DFT results

crystal  space group  method  result
TaMo6  C2/m  r²SCAN  Ta 5d orbital occupancy per atom 3.9; mean energy of the filled tantalum 5d states measured from the Fermi level -2.64 eV; Mo 4d orbital occupancy per atom 5.2; mean energy of the filled molybdenum 4d states measured from the Fermi level -2.79 eV
Sr2CaAu4Ga3  P-4m2  r²SCAN  Au 5d orbital occupancy per atom 9.7; mean energy of the filled gold 5d states measured from the Fermi level -4.98 eV; Ga 4s orbital occupancy per atom 1.5; mean energy of the filled gallium 4s states measured from the Fermi level -6.27 eV; Ga 4p orbital occupancy per atom 2.7; mean energy of the filled gallium 4p states measured from the Fermi level -2.66 eV
LiAcNpO5  C2/c  r²SCAN+U  Np 5f orbital occupancy per atom 3.5; occupied Np 5f band centre relative to the VBM -1.38 eV; O 2p orbital occupancy per atom 4.6; occupied O 2p band centre relative to the VBM -2.08 eV
YSF  C2/m  r²SCAN  Y 4d orbital occupancy per atom 1.4; occupied Y 4d band centre relative to the VBM -3.49 eV; S 3p orbital occupancy per atom 4.8; occupied S 3p band centre relative to the VBM -1.32 eV; F 2p orbital occupancy per atom 5.6; occupied F 2p band centre relative to the VBM -5.27 eV
C19H14Cl2O3  P21  r²SCAN+rVV10  C 2p orbital occupancy per atom 2.7; occupied C 2p band centre relative to the VBM -4.50 eV; H 1s orbital occupancy per atom 0.7; occupied H 1s band centre relative to the VBM -5.27 eV; O 2p orbital occupancy per atom 4.5; occupied O 2p band centre relative to the VBM -3.37 eV
ordered In0.5Al0.5CrO3  R3  r²SCAN+U  In 5s orbital occupancy per atom 0.5; occupied In 5s band centre relative to the VBM -5.80 eV; In 5p orbital occupancy per atom 0.7; occupied In 5p band centre relative to the VBM -4.39 eV; Al 3p orbital occupancy per atom 0.6; occupied Al 3p band centre relative to the VBM -4.46 eV
Rb2Te3  Immm  r²SCAN+rVV10  Rb 4p orbital occupancy per atom 6.0; occupied Rb 4p band centre relative to the VBM -11.31 eV; Te 5s orbital occupancy per atom 1.9; occupied Te 5s band centre relative to the VBM -10.50 eV; Te 5p orbital occupancy per atom 4.5; occupied Te 5p band centre relative to the VBM -2.02 eV
(NH4)2Fe3(P2O7)2·2H2O  P2_1/c  r²SCAN+U+rVV10  N 2p orbital occupancy per atom 4.2; occupied N 2p band centre relative to the VBM -8.94 eV; H 1s orbital occupancy per atom 0.4; occupied H 1s band centre relative to the VBM -9.17 eV; Fe 3d orbital occupancy per atom 6.2; occupied Fe 3d band centre relative to the VBM -3.36 eV
Na3LiCuTeO6  C2  r²SCAN+U  Cu 3d orbital occupancy per atom 9.2; occupied Cu 3d band centre relative to the VBM -3.22 eV; Te 5s orbital occupancy per atom 0.7; occupied Te 5s band centre relative to the VBM -9.31 eV; Te 5p orbital occupancy per atom 1.3; occupied Te 5p band centre relative to the VBM -5.35 eV
C24H12N2S2  P-1  r²SCAN+rVV10  C 2p orbital occupancy per atom 2.7; occupied C 2p band centre relative to the VBM -4.92 eV; H 1s orbital occupancy per atom 0.7; occupied H 1s band centre relative to the VBM -5.97 eV; N 2p orbital occupancy per atom 3.5; occupied N 2p band centre relative to the VBM -3.87 eV
Sc3RhIn3Ge2  P-62m  r²SCAN  Sc 3d orbital occupancy per atom 1.8; mean energy of the filled scandium 3d states measured from the Fermi level -2.16 eV; Rh 4d orbital occupancy per atom 8.4; mean energy of the filled rhodium 4d states measured from the Fermi level -2.89 eV; In 5s orbital occupancy per atom 1.0; mean energy of the filled indium 5s states measured from the Fermi level -6.83 eV
Bi2HfF11  Ibam  r²SCAN  F 2p orbital occupancy per atom 5.6; mean energy of the filled fluorine 2p states measured from the Fermi level -2.96 eV
LaMg5Pt2  Immm  r²SCAN  La 5d orbital occupancy per atom 2.4; mean energy of the filled lanthanum 5d states measured from the Fermi level -2.17 eV; La 4f orbital occupancy per atom 0.2; mean energy of the filled lanthanum 4f states measured from the Fermi level -1.83 eV; Pt 5d orbital occupancy per atom 9.4; mean energy of the filled platinum 5d states measured from the Fermi level -3.48 eV
SrMgCo2Ge2  P-3m1  r²SCAN  Co 3d orbital occupancy per atom 8.0; mean energy of the filled cobalt 3d states measured from the Fermi level -2.09 eV; Ge 4s orbital occupancy per atom 1.6; mean energy of the filled germanium 4s states measured from the Fermi level -8.91 eV; Ge 4p orbital occupancy per atom 3.6; mean energy of the filled germanium 4p states measured from the Fermi level -3.01 eV
CuGaCrO4  C222_1  r²SCAN+U  Cu 3d orbital occupancy per atom 9.2; occupied Cu 3d band centre relative to the VBM -3.66 eV; Ga 4s orbital occupancy per atom 0.5; occupied Ga 4s band centre relative to the VBM -6.61 eV; Ga 4p orbital occupancy per atom 0.8; occupied Ga 4p band centre relative to the VBM -4.61 eV
C12H13CuN3O6  P-1  r²SCAN+rVV10  N 2p orbital occupancy per atom 2.9; occupied N 2p band centre relative to the VBM -6.31 eV; H 1s orbital occupancy per atom 0.6; occupied H 1s band centre relative to the VBM -6.76 eV; Cu 3d orbital occupancy per atom 9.2; occupied Cu 3d band centre relative to the VBM -2.40 eV
ZnPtTaO6  P42nm  r²SCAN  Zn 3d orbital occupancy per atom 9.9; mean energy of the filled zinc 3d states measured from the Fermi level -4.54 eV; Pt 5d orbital occupancy per atom 7.3; mean energy of the filled platinum 5d states measured from the Fermi level -4.38 eV; Ta 5d orbital occupancy per atom 2.3; mean energy of the filled tantalum 5d states measured from the Fermi level -4.33 eV
Cs2NaGdCl6  Fm-3m  r²SCAN+rVV10  Cs 5p orbital occupancy per atom 6.0; occupied Cs 5p band centre relative to the VBM -5.83 eV; Gd 5d orbital occupancy per atom 1.7; Gd 4f orbital occupancy per atom 7.1; occupied Gd 4f band centre relative to the VBM -2.67 eV; Cl 3p orbital occupancy per atom 5.6
Cu7Zn5  Cm  r²SCAN  Cu 3d orbital occupancy per atom 9.8; mean energy of the filled copper 3d states measured from the Fermi level -3.26 eV; Zn 3d orbital occupancy per atom 10; mean energy of the filled zinc 3d states measured from the Fermi level -7.86 eV
RhIr2Pd  R-3m  r²SCAN  Rh 4d orbital occupancy per atom 8.1; mean energy of the filled rhodium 4d states measured from the Fermi level -3.44 eV; Ir 5d orbital occupancy per atom 7.8; mean energy of the filled iridium 5d states measured from the Fermi level -3.56 eV; Pd 4d orbital occupancy per atom 9.2; mean energy of the filled palladium 4d states measured from the Fermi level -3.25 eV
Ba2LaCu2CoO7  Pmmm  r²SCAN+U  Cu 3d orbital occupancy per atom 9.2; occupied Cu 3d band centre relative to the VBM -3.71 eV; Co 3d orbital occupancy per atom 7.1; occupied Co 3d band centre relative to the VBM -3.57 eV; O 2p orbital occupancy per atom 5.1; occupied O 2p band centre relative to the VBM -2.27 eV
Cs2B12I12  R-3  r²SCAN+rVV10  Cs 5p orbital occupancy per atom 6.0; occupied Cs 5p band centre relative to the VBM -7.70 eV; B 2p orbital occupancy per atom 2.4; I 5p orbital occupancy per atom 5.1; occupied I 5p band centre relative to the VBM -1.73 eV
Nb4GaC2S  P-6m2  r²SCAN  Nb 4d orbital occupancy per atom 4.1; mean energy of the filled niobium 4d states measured from the Fermi level -3.72 eV; Ga 4s orbital occupancy per atom 1.1; mean energy of the filled gallium 4s states measured from the Fermi level -6.48 eV; Ga 4p orbital occupancy per atom 2.1; mean energy of the filled gallium 4p states measured from the Fermi level -2.86 eV
Cs2CuHgBr6  I4/mmm  r²SCAN+U+rVV10  Cs 5p orbital occupancy per atom 6.0; occupied Cs 5p band centre relative to the VBM -7.01 eV; Cu 3d orbital occupancy per atom 9.5; occupied Cu 3d band centre relative to the VBM -3.39 eV; Hg 5d orbital occupancy per atom 9.9; occupied Hg 5d band centre relative to the VBM -6.31 eV